DFT results

Within DD-PBE0 on HSE06 geometries, a defect pair of a cadmium-on-gallium substitution and a manganese-on-gallium substitution (CdGa–MnGa) in wurtzite GaN in P63mc, no. 186 (charge 0, spin 3/2, about Cs symmetry, nucleus: N with 1 Mn at 1.79 Å, 2 Ga at 1.96 Å and 1 Cd at 2.26 Å, 1.79 Å from the atom with the most spin) is found to have an isotropic ¹⁴N hyperfine coupling a of -4.07 MHz, an axial ¹⁴N hyperfine coupling b (A∥ = a + 2b) of -1.64 MHz, a quadrupole coupling eQVzz/h of ¹⁴N of 1.16 MHz and a net spin on the atom (in its Voronoi cell) of -0.085 electrons.
Within DD-PBE0 on HSE06 geometries, a defect pair of a boron-on-aluminum substitution and a magnesium-on-aluminum substitution (BAl–MgAl) in 2H-AlN (charge 0, spin 1/2, about Cs symmetry, nucleus: N with 3 Al at 1.89 to 1.90 Å, with the most spin) is found to have an isotropic ¹⁴N hyperfine coupling a of 24.5 MHz, an axial ¹⁴N hyperfine coupling b (A∥ = a + 2b) of 37.2 MHz, a quadrupole coupling eQVzz/h of ¹⁴N of 5.79 MHz and a net spin on the atom (in its Voronoi cell) of 0.820 electrons.
A defect pair of an aluminum-on-boron substitution and a nitrogen vacancy (AlB–VN) in hexagonal BN (at the measured lattice, charge 0, spin 1/2, about C2 symmetry, nucleus: N with 3 B at 1.43 to 1.47 Å, 1.43 Å from the atom with the most spin, mean of 2 alike) was studied in r2SCAN on HSE06 geometries (remark: in a test radical the isotropic part was over 25% off the all-electron value), where its isotropic ¹⁴N hyperfine coupling a equals 16.8 MHz and its axial ¹⁴N hyperfine coupling b (A∥ = a + 2b) equals 2.43 MHz.